compound	symmetry	theory	remark	result
K5NaTe3	P-62m	r2SCAN	doubtful: it includes the strain energy of another functional's geometry	E_form -1.04 eV atom⁻¹
TiSiC2	P63mc	PBEsol	-	average volume per atom 11.5 Å³ per atom